DFT results

- low-density a-InGaZnO₄ model with ρ = 5.53 g·cm⁻³, O atom (neighbours Ga at 1.82 Å (which has 4 O), Zn at 1.94 Å (4 O), Zn at 2.00 Å (4 O), Zn at 2.27 Å (4 O); 2.47 Å from the defect) at interstitial H (charge 0; as H on metal; nearest metals Zn at 1.8 Å, Zn at 1.8 Å, Zn at 2.5 Å, Zn at 2.6 Å and Ga at 2.8 Å): HSE06 on r2SCAN geometries (remark: a learned potential made the glass; the structure isn't a minimum in HSE06; this form is never the stable one in HSE06) l = 0 component of the spin population in the atom's PAW augmentation sphere 0.005 electrons, atomic p spin population (PAW sphere) 0.100 electrons